Computed values

| crystal | system | functional | mean Fe–F bond distance [angstrom] | d_avg(Fe–OH) [angstrom] | mean iron–oxygen distance for inner-sphere water ligands [angstrom] | no. of H-bonds donated to outer H₂O | number of H-bonds accepted from outer-shell waters |
|---|---|---|---|---|---|---|---|
| [FeF3(OH)(H2O)2]²⁻(aq) | octahedral, quintet | B3LYP-D4/C-PCM with 12 explicit outer waters | 2.112 | 2.034 | 2.325 | 4 | 10 |